First-principles data

| crystal | symmetry | system | theory | remark | surface energy per unit area [J m-2] |
|---|---|---|---|---|---|
| (001) tetragonal Ba2Ag2CoO2Se2 surface | I4/mmm | outermost layer a half layer of Ag, subsurface Se | r2SCAN | - | 0.81 |
| ferroelectric KDP (potassium dihydrogen phosphate) | - | (100)-oriented surface, outermost layer O, subsurface HO | r2SCAN | - | 0.43 |
| LaNiBi | F-43m | (110) surface, ending in LaNiBi over LaNiBi | r2SCAN | - | 0.95 |
| (0001) trigonal Sb2Se surface | P-3m1 | outermost layer Sb, subsurface Sb and Se | r²SCAN+rVV10 | - | 0.24 |
| CaPd2F11 | I4/mcm | (100) surface, ending in half a plane of CaF over 2 F | r2SCAN | The work function lies outside the usual range, so it may be wrong | 0.26 |
| (10-10) V2CP MAX phase surface | P63/mmc | outermost layer P (out of V2P), subsurface 2 V (out of V2P) and 2 C | r2SCAN | - | 1.85 |
| (110) beta-copper tetraborate surface | - | outermost layer BO, subsurface 3 O | r2SCAN | - | 0.40 |
| (0001) trigonal RuIr2 surface | P-3m1 | outermost layer Ir, subsurface Ru | r2SCAN | - | 2.23 |
| (001) monoclinic BaCaCoN2 surface | C2/m | outermost layer Ba, subsurface N | r2SCAN | The ionisation energy lies outside the usual range, so it may be wrong | 0.47 |
| Ti2Ir | I4/mmm | (001) surface, ending in half a plane of Ir over Ti | r2SCAN | - | 2.64 |
| (112) tetragonal Ca3ZnO4 surface | P4/mmm | outermost layer CaO, subsurface CaZnO2 | r2SCAN | - | 0.99 |
| OsBr4 | Pbca | (010) surface, ending in Br over Br and Os | r²SCAN+rVV10 | - | 0.16 |
| ZnSO4·H2O | C2/c | (11-1) surface, ending in O over SOH | r2SCAN | - | 0.57 |
| CaPtSi | P21/c | (010) surface, ending in Pt over CaSi | r2SCAN | - | 1.14 |
| (001) triclinic CsBi2Br7 surface | P-1 | outermost layer Br, subsurface Br and Bi | r²SCAN+rVV10 | - | 0.27 |
| InCrO4F | C2/m | (11-1) surface, ending in O (out of CrO) over Cr (out of CrO) and 2 O | r2SCAN | - | 0.37 |
| orthorhombic vanadium dioxide (VO2) | Pca21 | (010)-oriented surface, outermost layer O, subsurface V, O and O | r²SCAN+U | - | 1.44 |
| (110) A15 Zr3Au surface | - | outermost layer a half layer of Au, subsurface Zr | r2SCAN | - | 1.98 |
| (101) tetragonal UPb surface | I41/amd | outermost layer Pb, subsurface U | r2SCAN | - | 0.92 |
| (110) orthorhombic Hf2Co3Si4 surface | Pbcn | outermost layer Hf, subsurface Si | r2SCAN | - | 2.01 |
| K2SrNb6Cl18 | R-3 | (10-11) surface, ending in half a plane of Sr over Cl | r2SCAN | - | 0.28 |
| (010) orthorhombic SnB4S7 surface | Pmn21 | outermost layer Sn, subsurface B2S2 | r2SCAN | - | 0.35 |
| (10-1) monoclinic C16H12CdCl2N4O2 surface | C2/c | outermost layer H, subsurface H (out of CH), a half layer of C, C (out of CH), H (out of CH), a half layer of C, C (out of CH), H and C | r²SCAN+rVV10 | - | 0.13 |
| (001) monoclinic Na2CrO4·4H2O surface | P21/c | outermost layer H, subsurface a half layer of Na and O | r2SCAN | - | 0.29 |